Calculated properties

compound  case  theory  remark  result
diamond cubic silicon  nitrogen in an interstitial position (N_i), charge +1, C2v symmetry, local vibrational mode: the highest of 2, mainly a stretch of Si-N  r2SCAN  -  harmonic wavenumber 881 cm-1; harmonic wavenumber (64-site cell, one k-point) 881 cm-1; harmonic wavenumber (¹⁵N in place of ¹⁴N at the defect's N) 860 cm-1; harmonic wavenumber (³⁰Si in place of ²⁸Si at a Si 1.70 Å from the defect's N) 872 cm-1
α-quartz silica  fluorine-fluorine pair (F_O–F_i), charge 0, C1 symmetry, local vibrational mode: the 2nd highest of 2, in a phonon gap  RPBE at r²SCAN's lattice  its lab check passed, but had no case like this; may lie within the host's longitudinal optical band  harmonic wavenumber 869 cm-1